Computed values

According to r²SCAN, Ti substituting for Co at the coincidence interface of Si-terminated CoSi2(111) with Ti(0001) (substitution on the most open Co site at one solute atom per 0.86 nm², 7:12 surface-cell supercell, twisted 10.9°, Ti strained by -2.2% and -2.2%) (remark: not checked against measurements; an idealized interface, with no sites tried inside the Ti; the partner has distorted; holds only for this coverage, and its sign changes in a wider cell; the host has moments that may be an artifact; the interface was relaxed in a higher electronic state) has a segregation energy from its most stable form, off the lattice sites beside an empty Co site, in bulk CoSi2 (negative if bound) of 0.24 eV.

According to r²SCAN, Ti-for-Co substitution at the coincidence-site-lattice interface of CoSi2(111) (Si-terminated) and TaN(0001) (WC-type, Ta-terminated) (solute occupying an Co site 1.5 Å from the interface plane, one per 0.86 nm², surface cells matched 7:12, rotated by 10.9°, TaN strained -2.2% and -2.2%) (remark: not checked against measurements; an idealized interface, with no sites tried inside the TaN) has a segregation energy from its most stable form, off the lattice sites beside an empty Co site, in bulk CoSi2 (negative if bound) of -0.71 eV.

At the RPBE level, Ti occupying the Co site at the Σ9 (221)[1-10] symmetric tilt grain boundary of fluorite-type CoSi2 (one solute per 1.27 nm² of boundary area) (remark: not checked against measurements; the solute relaxes over 1 Å off that site) shows a segregation energy from its most stable form, off the lattice sites beside an empty Co site, in bulk CoSi2 (negative if bound) (most stable site) of -1.96 eV.

At the RPBE level, Ti substituted on the Co sublattice at the Si-terminated CoSi2(111) ‖ Ru(0001) coincidence interface (one solute per 0.86 nm² of interface, lattice-matched at 7:13 surface cells with a 5.2° twist, mismatch strain of 2% and 2% taken up by Ru) (remark: not checked against measurements; an idealized interface, with no sites tried inside the Ru) shows a segregation energy from its most stable form, off the lattice sites beside an empty Co site, in bulk CoSi2 (negative if bound) (most stable site) of -1.05 eV.